Relaxed structures from a DFT study of the etch step *Al + *OH + HF(g) → *Al-F + H2O(g) (HF turning OH into H2O) on hydroxylated α-Al2O3(1-102), with 4.1 terminal OH and 4.1 bridging OH per nm²

They can include metastable forms, forms that only their symmetry keeps from distorting, and reference structures, such as a clean host or a free molecule. Many lattices were held, and may come from another functional. Learned potentials proposed many of the starting structures, and made any amorphous part.

A slab (60 Al, 1 F, 21 H and 100 O atoms), relaxed in r2SCAN+rVV10 with the first 65 atoms held:
182
Lattice="10.7983 0 0 0.6738 11.2722 0 0 0 27.5" pbc="T T F"
H 9.309 0.597 6
H 5.128 2.852 6.002
H 0.938 5.106 6
H 7.551 7.364 6.001
H 3.372 9.616 6.002
O 9.184 0.006 6.743
O 5 2.26 6.744
O 0.815 4.515 6.743
O 7.428 6.771 6.744
O 3.245 9.024 6.744
H 6.199 1.309 7.363
H 2.016 3.564 7.362
H 8.631 5.818 7.363
H 4.444 8.073 7.362
H 11.059 10.328 7.363
O 6.59 0.655 8.027
O 2.406 2.909 8.026
O 9.019 5.164 8.027
O 4.834 7.418 8.027
O 0.65 9.673 8.026
O 1.939 0.255 8.116
O 8.552 2.51 8.116
O 4.368 4.764 8.116
O 10.981 7.018 8.116
O 6.796 9.273 8.116
Al 8.48 0.653 8.254
Al 4.296 2.907 8.255
Al 10.91 5.162 8.255
Al 6.725 7.416 8.255
Al 2.541 9.671 8.255
Al 1.013 1.689 8.575
Al 7.627 3.944 8.575
Al 3.443 6.198 8.575
Al 10.056 8.452 8.575
Al 5.872 10.707 8.576
O 10.252 0.896 9.113
O 4.387 1.123 9.067
O 6.068 3.15 9.114
O 0.202 3.378 9.067
O 1.883 5.405 9.114
O 6.816 5.633 9.067
O 8.497 7.659 9.114
O 2.631 7.887 9.067
O 4.312 9.914 9.114
O 9.245 10.141 9.067
Al 2.867 0.288 9.807
Al 9.481 2.543 9.807
Al 5.297 4.797 9.807
Al 1.112 7.052 9.807
Al 7.726 9.306 9.807
Al 6.195 1.466 9.877
Al 2.01 3.721 9.877
Al 8.624 5.976 9.878
Al 4.439 8.23 9.877
Al 11.053 10.484 9.877
O 7.992 1.322 10.22
O 1.82 1.793 10.235
O 3.807 3.576 10.22
O 8.433 4.047 10.235
O 10.421 5.831 10.22
O 4.249 6.301 10.235
O 6.236 8.085 10.22
O 10.862 8.556 10.235
O 2.051 10.34 10.22
O 6.678 10.811 10.236
O 10.093 2.155 11.536
O 5.913 4.409 11.537
O 1.725 6.664 11.533
O 8.334 8.916 11.54
O 4.159 11.172 11.536
O 5.494 1.72 11.558
O 1.307 3.975 11.555
O 7.919 6.23 11.561
O 3.737 8.486 11.556
O 10.347 10.739 11.556
Al 8.584 0.923 11.902
Al 1.105 2.057 11.928
Al 4.407 3.177 11.9
Al 7.722 4.312 11.928
Al 11.015 5.432 11.899
Al 3.536 6.571 11.927
Al 6.835 7.697 11.906
Al 10.14 8.826 11.929
Al 2.647 9.945 11.901
Al 5.97 11.076 11.933
O 7.097 0.091 12.635
O 1.231 0.346 12.606
O 2.914 2.348 12.627
O 7.843 2.602 12.609
O 9.523 4.604 12.632
O 3.663 4.856 12.605
O 5.341 6.86 12.626
O 10.272 7.109 12.607
O 1.153 9.114 12.623
O 6.093 9.367 12.621
Al 3.048 0.633 13.304
Al 6.351 1.765 13.344
Al 9.65 2.884 13.305
Al 2.173 4.02 13.327
Al 5.467 5.146 13.299
Al 8.777 6.284 13.333
Al 1.279 7.404 13.295
Al 4.599 8.536 13.335
Al 7.892 9.657 13.344
Al 11.209 10.787 13.335
O 4.855 0.535 13.708
O 9.447 0.975 13.679
O 0.663 2.797 13.695
O 5.267 3.23 13.676
O 7.275 5.056 13.71
O 1.084 5.48 13.666
O 3.089 7.303 13.692
O 7.691 7.736 13.693
O 9.704 9.557 13.7
O 3.506 9.993 13.675
O 2.319 0.907 14.988
O 6.952 1.381 15.022
O 8.934 3.16 14.994
O 2.765 3.636 15.015
O 4.759 5.413 14.993
O 9.387 5.88 15.021
O 0.56 7.662 14.987
O 5.19 8.138 15.016
O 1.001 10.394 15.014
O 7.212 9.91 15.057
Al 0.41 5.729 15.339
Al 2.791 10.263 15.347
Al 8.74 1.213 15.365
Al 1.273 2.402 15.424
Al 4.563 3.478 15.354
Al 7.87 4.631 15.426
Al 3.708 6.909 15.412
Al 7.003 8.039 15.388
Al 10.292 9.177 15.437
Al 5.495 0.127 15.454
O 4.686 1.806 16.117
O 0.506 4.052 16.112
O 2.925 8.565 16.096
O 9.55 10.813 16.127
O 10.556 1.577 16.161
O 6.366 3.831 16.168
O 2.192 6.078 16.151
O 7.13 6.321 16.182
O 8.799 8.287 16.175
O 4.6 10.594 16.16
Al 3.134 1.006 16.644
Al 9.743 3.25 16.647
Al 1.374 7.773 16.632
Al 5.548 5.515 16.653
Al 8.952 6.519 16.822
Al 4.646 8.817 16.933
Al 8.045 10.039 16.911
Al 6.459 2.041 16.984
Al 2.285 4.287 16.959
Al 11.306 11.06 16.978
O 6.357 0.213 17.129
O 2.203 2.438 17.112
O 8.827 4.698 17.121
O 4.617 6.948 17.113
O 11.249 9.193 17.113
O 8.359 2.042 17.204
O 4.167 4.296 17.201
O 10.806 6.533 17.188
O 6.514 8.805 17.186
O 2.399 11.063 17.193
H 0.408 5.861 17.84
H 8.799 1.379 17.861
H 4.571 3.638 17.866
H 6.692 8.198 17.918
H 2.783 10.411 17.864
O 9.93 0.453 18.488
O 5.754 2.727 18.485
O 1.565 4.933 18.475
O 3.974 9.437 18.474
F 8.618 9.635 18.533
O 8.47 7.16 18.575
H 8.682 8.153 18.69
H 10.162 11.054 19.019
H 5.613 2.135 19.226
H 1.419 4.305 19.185
H 3.807 8.821 19.189
H 8.752 6.655 19.345
